crystal, space group, case, method, remark, result, experiment
Y2Al5BN8, P3m1, -, DFT-PBE, -, hole mass (harmonic mean over directions) 0.917 m_e, -
H4PF, P63mc, -, DFT-r2SCAN, doubtful, hole mass (harmonic mean over directions) 5.421 m_e, -
PbMgS₂, "R3m, rhombohedral", -, rev-vdW-DF2, -, hole mass (harmonic mean over directions) 0.767 m_e, -
B4 ZnO, -, +1% uniaxial strain along [1-100], r2SCAN+D3(BJ)-ATM, -, "hole mass (harmonic mean over directions) 0.567 m_e; energy relative to the unstrained cell 0.408 meV/atom; uniaxial stress, positive in tension 1.155 GPa", unstrained ZnO (P63mc): hole mass = 0.59 m_e (overall value)
ZrO₂, "Fm3̄m, cubic", on the lattice of CeO2, r2SCAN+rVV10, -, hole mass (harmonic mean over directions) 0.736 m_e; shear modulus (Hill average) 53.34 GPa; Young's modulus (Hill average) 136.3 GPa; elastic constant C11 333.8 GPa; elastic constant C12 -13.30 GPa, "unstrained ZrO2 (cubic, Fm-3m): Young's modulus = 200 GPa (ceramic, 293 K), C11 = 410 GPa (single crystal, Y2O3-stabilised, 4-20 wt% Y2O3), C12 = 110 GPa (single crystal); unstrained ZrO2 (monoclinic, P21/c): shear modulus = 96.5 GPa"
ScSn₂NbO₆, "P4/mmm, tetragonal", -, DFT-r2SCAN, doubtful, hole mass (harmonic mean over directions) 0.428 m_e, -
In5ScN6, Cm, -, DFT-PBE, -, hole mass (harmonic mean over directions) 0.228 m_e, -
MgCdZn4O6, Cm, -2.4% uniaxial strain along [010], DFT-PBE, -, "hole mass (harmonic mean over directions) 0.486 m_e; energy relative to the unstrained cell 2.611 meV/atom; uniaxial stress, positive in tension -2.638 GPa", -
InGa₅P₃As₃, "P3m1, trigonal", at 1.5 GPa, DFT-PBE, -, hole mass (harmonic mean over directions) 0.121 m_e, -
θ-Al₂O₃, "C2/m, monoclinic", -2% uniaxial strain along [001], DFT-PBEsol, -, "hole mass (harmonic mean over directions) 4.301 m_e; energy relative to the unstrained cell 3.561 meV/atom; uniaxial stress, positive in tension -5.847 GPa", -
Cs2FBr, Fm-3m, -, RPBE, doubtful, hole mass (harmonic mean over directions) 2.477 m_e, -
WMoSe₂Te₂, "Imm2, orthorhombic", +3% uniaxial strain along [001], PBE+D3(BJ), -, "hole mass (harmonic mean over directions) 1.126 m_e; energy relative to the unstrained cell 8.589 meV/atom; uniaxial stress, positive in tension 4.126 GPa", -
In₂GaAlSe₆, "Cm, monoclinic", -, DFT (LDA), -, hole mass (harmonic mean over directions) 0.650 m_e, -
Si₂CO₆, "C2, monoclinic", +2.4% uniaxial strain along [010], PBE+D3, -, hole mass (harmonic mean over directions) 2.627 m_e, -
In₂Ga₂P₃As, "Pmm2, orthorhombic", -, DFT-PBEsol, -, hole mass (harmonic mean over directions) 0.117 m_e, -
Hf2ZrS6, C2/m, +1% biaxial strain in the (001) plane, GLLB-SC, -, hole mass (harmonic mean over directions) 0.734 m_e, -